First-principles data

Within DD-PBE0 on HSE06 geometries, a vacancy of Ge in rutile GeO2 [P42/mnm] (charge -3, spin 1/2, about C1 symmetry, nucleus: Ge with 6 O at 1.86 to 1.92 Å, 1.92 Å from the atom with the most spin) is found to have a quadrupole coupling eQVzz/h of ⁷³Ge of 13.9 MHz and a net spin on the atom (in its Voronoi cell) of -0.008 electrons.